Calculated properties

Bi₂AlSbTe₆ (Pm) / DFT-LDA / calculated bandgap 0.0 eV